cubic KO<sub>3</sub>Sb [Fd-3m]
functional: r2SCAN
energy above the ground-state hull: 20 meV per atom
cohesive energy: 4.15 eV atom⁻¹
density ρ: 4.81 g/cm^3
ΔE<sub>f</sub> with SOC: -1.758 eV atom⁻¹

monoclinic Br<sub>6</sub>RbTl<sub>3</sub> [P2<sub>1</sub>/c]
functional: r²SCAN+rVV10
electric field gradient V<sub>zz</sub> at Rb: 3.07 ×10²¹ V/m²
Rb quadrupolar asymmetry parameter η<sub>Q</sub>: 0.62
magnitude of e²qQ/h at the Rb site: 9.92 MHz
highest Rb NQR frequency: 5.27 MHz

Ni3O2(BO3) [Pbam]
functional: r²SCAN+U
net magnetization: 0.33 μ_B/atom

monoclinic CTaTi<sub>3</sub> [C2/m]
functional: r2SCAN
atomic volume: 15.1 Å3/atom

NbVS4 [Pm]
functional: r²SCAN+rVV10
m<sub>e</sub>*[010]: 3.0 m0
electron effective mass m* along a direction tilted 8° from the reciprocal axis a*: 3.8 m0
electron effective mass at 8° from the c axis: 24 m0

monoclinic CaFeSiO<sub>4</sub>·H<sub>2</sub>O [Cc]
functional: r²SCAN+U shifted to the HSE06 gap
direct absorption edge (α = 1 μm⁻¹): 4.29 eV
computed excess of the optical onset over the energy gap: 0.94 eV
direct absorption edge (α = 10 μm⁻¹): 5.92 eV
direct absorption coefficient at 589 nm: 0.00 per μm
limiting efficiency of a 0.5-micrometre-thick solar cell based on the direct absorption spectrum: 0.1 %

Ca2ScCrO6 [P21/c]
functional: r²SCAN+U
heat of formation: -2.98 eV atom⁻¹

monoclinic Hf<sub>4</sub>PtRh<sub>5</sub> [C2/m]
functional: r2SCAN
bulk modulus K: 207 GPa

monoclinic Ag<sub>6</sub>F<sub>5</sub> [C2/m]
functional: r2SCAN
R(450 nm): 12 %
R(550 nm): 18 %
R(633 nm): 24 %
R(650 nm): 25 %

Sc4Pt3Zn [R-3m]
functional: r2SCAN
mean Bader charge on scandium atoms: 1.64 e
mean Bader charge on platinum atoms: -1.96 e
mean Bader charge on zinc atoms: -0.67 e

rhombohedral Cr<sub>2</sub>O<sub>6</sub>TiZn [R3]
functional: r²SCAN+U
energy above the ground-state hull: 70 meV per atom
density ρ: 5.19 g/cm^3

monoclinic F<sub>5</sub>MgMo [C2/c]
functional: r²SCAN+U
Mo 4d orbital occupancy per atom: 3.8
DOS-weighted average of E − E<sub>VBM</sub> over occupied Mo 4d states: -2.62 eV
F 2p orbital occupancy per atom: 5.7
DOS-weighted average of E − E<sub>VBM</sub> over occupied F 2p states: -4.53 eV

Th3AgC [Cmcm]
functional: r2SCAN
average QTAIM atomic volume of Th: 26.9 Å3
average QTAIM atomic volume of Ag: 28.9 Å3
average QTAIM atomic volume of C: 15.6 Å3

LaYBi2 [R-3m]
functional: r²SCAN+rVV10
density of states at the Fermi energy: 0.11 per eV per atom

rhombohedral AlGaPdSr [R3m]
functional: r2SCAN
saturation magnetisation μ_0M_s: 0.084 T
P(E<sub>F</sub>): 43 %

trigonal Cl<sub>9</sub>Hg<sub>2</sub>NiRb<sub>3</sub> [P-3m1]
functional: r²SCAN+U+rVV10
net magnetization: 0.00 μ_B/atom